(11-20) ordered CdSe0.2Te0.8 surface in R3m, #160, 9.2 Å film / SevenNet-0 (machine-learned potential) / surface energy γ: 0.16 J m⁻²